Calculated properties

Crystal  Symmetry  Case  Theory  Remark  Highest zone-center phonon frequency [cm⁻¹]
tetragonal Ca₄Zr₃O₁₀  I4/mmm  -  r2SCAN  without LO-TO splitting  800
orthorhombic Be₂Hg₂STe₃  Pmm2  (001) plane strained biaxially by -2%  PBEsol  without LO-TO splitting  502